Task: estimate the HSE06 hybrid DFT result for ScGe$_2$SbSe$_5$ (No. 8).
Answer: lowest optical phonon at the zone centre (negative if imaginary) -82.56 cm⁻¹